Simulation summary

Q: What does r2SCAN give for Sn in Si(001) (strain +2%, Δμ_H = −0.48 eV)?
A: The γ_surf is 0.812 J/m², the clearing chemical potential is -1.07 eV, the surface stress (mean) is 0.442 N/m and the distance in μ from phase coexistence is 0.28 eV.